{"formula": "K6ZnBi5", "sg": "Pmmn", "case": "r2SCAN structure, axes a < c < b", "xc": "DFT-r2SCAN", "remark": "without dispersion, so weakly bound layers or chains may lie too far apart; its Fermi surface is small, so slight doping could change this greatly", "ballistic conductance per area (across the (111) plane) [×10¹⁵ S/m²]": 0.0813}
{"formula": "β′-AgZn", "sg": "Pm-3m, cubic", "case": "relaxed using the r2SCAN functional", "xc": "DFT-HSE06", "ballistic conductance per area (across the (001) plane) [×10¹⁵ S/m²]": 0.913, "ballistic conductance per area (across the (110) plane) [×10¹⁵ S/m²]": 0.895, "ballistic conductance per area (across the (111) plane) [×10¹⁵ S/m²]": 0.950}
{"formula": "Y₃Tl₅", "sg": "Cmcm, orthorhombic", "case": "r2SCAN-relaxed structure, b < a < c", "xc": "r²SCAN with spin–orbit coupling", "ballistic conductance per area (across the (111) plane) [×10¹⁵ S/m²]": 0.271}
{"formula": "ZrNiAl-type LaPdSn", "case": "relaxed using the r2SCAN functional", "xc": "DFT-r2SCAN", "ballistic conductance per area (across the (0001) plane) [×10¹⁵ S/m²]": 0.222, "ballistic conductance per area (across the (10-10) plane) [×10¹⁵ S/m²]": 0.105, "ballistic conductance per area (across the (11-20) plane) [×10¹⁵ S/m²]": 0.105, "ballistic conductance per area (across the (10-11) plane) [×10¹⁵ S/m²]": 0.209}
{"formula": "MnP-type RhSi", "xc": "RPBE", "remark": "not checked against measurements", "ballistic conductance per area (across the (001) plane) [×10¹⁵ S/m²]": 0.228, "ballistic conductance per area (across the (100) plane) [×10¹⁵ S/m²]": 0.115, "ballistic conductance per area (across the (010) plane) [×10¹⁵ S/m²]": 0.363, "ballistic conductance per area (across the (110) plane) [×10¹⁵ S/m²]": 0.321, "ballistic conductance per area (across the (101) plane) [×10¹⁵ S/m²]": 0.173, "ballistic conductance per area (across the (011) plane) [×10¹⁵ S/m²]": 0.345}
{"formula": "LuNiC₂", "sg": "Amm2, orthorhombic", "case": "structure optimized with r2SCAN, axes chosen so that c > b > a", "xc": "DFT-PBEsol", "remark": "the lattice has imaginary phonons at 295 K in one or more functionals", "ballistic conductance per area (across the (001) plane) [×10¹⁵ S/m²]": 0.199, "ballistic conductance per area (across the (100) plane) [×10¹⁵ S/m²]": 0.584, "ballistic conductance per area (across the (010) plane) [×10¹⁵ S/m²]": 0.267, "ballistic conductance per area (across the (110) plane) [×10¹⁵ S/m²]": 0.470, "ballistic conductance per area (across the (101) plane) [×10¹⁵ S/m²]": 0.511, "ballistic conductance per area (across the (011) plane) [×10¹⁵ S/m²]": 0.245}
{"formula": "ZrSi2-type LuGe₂", "xc": "RPBE", "remark": "not checked against measurements", "ballistic conductance per area (across the (111) plane) [×10¹⁵ S/m²]": 0.616, "ballistic conductance per area (mean over all planes) [×10¹⁵ S/m²]": 0.571}
{"formula": "LaPt₂B₂C", "sg": "I4/mmm, tetragonal", "case": "relaxed using the r2SCAN functional", "xc": "LAK", "ballistic conductance per area (across the (001) plane) [×10¹⁵ S/m²]": 0.615, "ballistic conductance per area (across the (100) plane) [×10¹⁵ S/m²]": 0.526, "ballistic conductance per area (across the (110) plane) [×10¹⁵ S/m²]": 0.547, "ballistic conductance per area (across the (101) plane) [×10¹⁵ S/m²]": 0.547, "ballistic conductance per area (across the (111) plane) [×10¹⁵ S/m²]": 0.561}